Computed values

Within DFT (r2SCAN), Bi₂ZnK₄ [C222₁] is found to have a powder d_eff of 9.70 pm/V, a largest second-harmonic generation d coefficient for all-parallel polarisations of 13.3 pm/V and a Miller's rule coefficient Δ of 0.060 pm/V.
Within DFT (r2SCAN), ordered ZnTe₀.₅Se₀.₅ [Cm] is found to have a powder d_eff of 29.8 pm/V, a largest second-harmonic generation d coefficient for all-parallel polarisations of 43.0 pm/V and a Miller's rule coefficient Δ of 0.125 pm/V.
HfBaSi₃O₉ [P-6c2] was studied in DFT (r2SCAN), where its powder d_eff equals 0.30 pm/V, its largest second-harmonic generation d coefficient for all-parallel polarisations equals 0.43 pm/V and its Miller's rule coefficient Δ equals 0.050 pm/V.
InTe [P-6m2] was studied in DFT (r2SCAN), where its powder d_eff equals 44.9 pm/V, its largest second-harmonic generation d coefficient for all-parallel polarisations equals 65.0 pm/V and its Miller's rule coefficient Δ equals 0.104 pm/V.
VTaMgO₆ [P4₂nm] was studied in DFT (r2SCAN), where its powder d_eff equals 13.7 pm/V, its largest second-harmonic generation d coefficient for all-parallel polarisations equals 16.3 pm/V and its Miller's rule coefficient Δ equals 0.068 pm/V.
Ba2LaInO5 [Cmc21] was studied in DFT (r2SCAN), where its powder d_eff equals 1.33 pm/V, its largest second-harmonic generation d coefficient for all-parallel polarisations equals 2.27 pm/V and its Miller's rule coefficient Δ equals 0.043 pm/V.
Within DFT (r2SCAN), InGaSiF6 [P3m1] is found to have a powder d_eff of 1.02 pm/V, a largest second-harmonic generation d coefficient for all-parallel polarisations of 2.17 pm/V and a Miller's rule coefficient Δ of 0.159 pm/V.
Within DFT (r2SCAN), SiO₂ [C222₁] is found to have a powder d_eff of 0.14 pm/V, a largest second-harmonic generation d coefficient for all-parallel polarisations of 0.19 pm/V and a Miller's rule coefficient Δ of 0.093 pm/V.